First-principles data

Q: What does r2SCAN give for SrCuIn₃ (space group I4mm) (with the lattice vectors of LaCuIn₃)?
A: The ρ(300 K) is 10.7 μΩ-cm.

Task: estimate the rVV10 result for Ag2WS4 (space group I-42m) (+3% uniaxial strain along [100], other dimensions held) (remark: without LO-TO splitting).
Answer: highest phonon wavenumber at q = 0 (without LO–TO splitting) 426 1/cm

Q: What does r2SCAN give for TiNbPtAl₃ (space group Amm2)?
A: The mean atomic volume is 15.6 Å³ per atom.

Task: estimate the AM05 result for CaZnW₂O₈ (space group I-4) (remark: doubtful: it includes the strain energy of another functional's geometry).
Answer: alloy formation enthalpy from the I41/a parent compounds CaWO₄ and ZnWO₄ 31.35 meV per atom

Q: What does PET-OMat-S (machine-learned potential) give for LiTaOsSn (space group F-43m)?
A: The mean atomic volume is 16.1 Å³ per atom.

Q: What does PBEsol give for SrTiSi₂O₇ (space group Cmcm) (+1.5% [001] uniaxial strain)?
A: The softest optical mode frequency at q = 0 (negative if unstable) is 65.02 1/cm, the relative permittivity εr (electronic contribution, averaged over directions) is 3.306 and the long-wavelength index of refraction (isotropic average) is 1.818.

Task: estimate the HISS result for Nb₂IrPt₅ (space group I4/mmm).
Answer: density of electronic states g(E) within roughly 0.4 eV on either side of the Fermi level 0.651 states/eV per atom, highest zone-center phonon frequency of the computed cell 183.9 1/cm and alloy formation enthalpy from the Pm-3m parent compounds NbIr₃ and NbPt₃ -9.243 meV per atom

Q: What does HSE06 give for D022 TaNi₃ (-3.6% equibiaxial strain in (001))?
A: The softest optical mode frequency at q = 0 (negative if unstable) is 151.8 1/cm.